Computed values

rev-vdW-DF2 run on the transition state for diffusion of O into the Rh(111) surface, the most weakly bound atom of an adsorbed layer of 5.3 O atoms/nm² (3 per cell), with the others left on the surface, between its most stable site up to 2.15 Å deep and that 2.15 to 4.3 Å deep finished: maximum host displacement Δr_max due to all O atoms in the cell = 0.27 angstrom, O-induced host strain energy (supercell total for all O atoms) = 2.34 eV
rev-vdW-DF2 run on subsurface interstitial F under the Al/Sc-terminated Al3Sc(111) surface, the most weakly bound atom of an adsorbed layer of 10.3 F atoms/nm² (9 per cell), with the others left on the surface, most stable site 2.15 to 4.3 Å deep finished: maximum host displacement Δr_max due to all F atoms in the cell = 0.45 angstrom, F-induced host strain energy (supercell total for all F atoms) = 2.09 eV
rev-vdW-DF2 run on subsurface interstitial H under the Ru/Si-terminated CsCl-type RuSi(110) surface, 1.4 hydrogen atoms per nm², in the most stable of the sites lying up to 2.15 Å under the surface finished: max. host atom displacement = 0.46 angstrom, host deformation energy = 0.47 eV
rev-vdW-DF2 run on transition state for diffusion of C into the Si-terminated tetragonal WSi2(112) surface, 1.2 C/nm², most stable surface site ↔ most stable subsurface site within the top 2.15 Å finished: max. host atom displacement = 1.39 angstrom, host deformation energy = 2.09 eV
rev-vdW-DF2 run on hydrogen atom adsorbed on the Ni/Si termination of NiSi(111), axes b < a < c, the most weakly bound atom of an adsorbed layer of 10.4 H atoms/nm² (8 per cell), with the others left on the surface, most stable site (remark: metastable, as a structure with two adatoms bonded lies lower) finished: maximum host displacement Δr_max due to all H atoms in the cell = 0.43 angstrom, H-induced host strain energy (supercell total for all H atoms) = 0.79 eV
rev-vdW-DF2 run on interstitial nitrogen just below the aluminum-terminated (100) surface of RuAl, 1.4 nitrogen atoms per nm², in the most stable of the sites lying up to 2.15 Å under the surface finished: max. host atom displacement = 0.66 angstrom, host deformation energy = 1.44 eV
rev-vdW-DF2 run on interstitial carbon just below the silicon-terminated (111) surface of NiSi2, C in its lowest-energy position at 2.58–5.16 Å depth, 2.0 atoms nm⁻² (remark: a whole plane shifted sideways, so it may depend on the slab's size) finished: max. host atom displacement = 0.68 angstrom, host deformation energy = 1.96 eV
rev-vdW-DF2 run on the transition state for diffusion of N into the Al-terminated θ-CuAl2(001) surface, the most weakly bound atom of an adsorbed layer of 5.5 N atoms/nm² (4 per cell), with the others left on the surface, between its most stable site on the surface and that up to 2.15 Å deep (remark: the saddle leads to a state with a displaced host atom) finished: maximum host displacement Δr_max due to all N atoms in the cell = 1.74 angstrom, N-induced host strain energy (supercell total for all N atoms) = 2.23 eV
rev-vdW-DF2 run on transition state for diffusion of H into the stepped Ru(10-15) surface, between the most favorable site in the first 2.15 Å below the surface and the most favorable one 2.15–4.3 Å down, 1.0 H atoms/nm² finished: max. host atom displacement = 0.25 angstrom, host deformation energy = 0.40 eV
rev-vdW-DF2 run on the transition state for diffusion of F into the Si-terminated C54-TiSi2(111) surface, axes a < b < c, the most weakly bound atom of an adsorbed layer of 10.3 F atoms/nm² (7 per cell), with the others left on the surface, between its most stable site on the surface and that up to 2.15 Å deep (remark: the clean surface is partly reconstructed; the layer reconstructs the surface, and other reconstructions may be lower; a whole plane shifted sideways, so it may depend on the slab's size; the saddle leads to a state with a displaced host atom) finished: maximum host displacement Δr_max due to all F atoms in the cell = 2.90 angstrom, F-induced host strain energy (supercell total for all F atoms) = 5.72 eV
rev-vdW-DF2 run on C_ad on IrSi(011) (Si termination), axes b < a < c, 1.3 C atoms/nm², most stable site finished: max. host atom displacement = 0.25 angstrom, host deformation energy = 0.46 eV
rev-vdW-DF2 run on H_ad on TaSi2(10-12) (Si termination), lowest-energy site at a coverage of 1.0 H/nm² finished: max. host atom displacement = 0.15 angstrom, host deformation energy = 0.08 eV
rev-vdW-DF2 run on subsurface interstitial N under the Ir(111) surface, the most weakly bound atom of an adsorbed layer of 5.2 N atoms/nm² (3 per cell), with the others left on the surface, most stable site up to 2.15 Å deep finished: maximum host displacement Δr_max due to all N atoms in the cell = 0.42 angstrom, N-induced host strain energy (supercell total for all N atoms) = 2.26 eV
rev-vdW-DF2 run on atomic F on the Cu(111) surface, the most weakly bound atom of an adsorbed layer of 9.9 F atoms/nm² (5 per cell), with the others left on the surface, most stable site finished: maximum host displacement Δr_max due to all F atoms in the cell = 0.09 angstrom, F-induced host strain energy (supercell total for all F atoms) = 0.15 eV
rev-vdW-DF2 run on O_ad on Mo3Si(110) (Si termination), 3 O* per cell, areal density 4.4 nm⁻², weakest-binding O at its minimum-energy site, other O* staying adsorbed finished: maximum host displacement Δr_max due to all O atoms in the cell = 0.22 angstrom, O-induced host strain energy (supercell total for all O atoms) = 0.48 eV
rev-vdW-DF2 run on N adatom on W(110), 3 N* per cell, areal density 5.3 nm⁻², weakest-binding N at its minimum-energy site, other N* staying adsorbed finished: maximum host displacement Δr_max due to all N atoms in the cell = 0.19 angstrom, N-induced host strain energy (supercell total for all N atoms) = 0.54 eV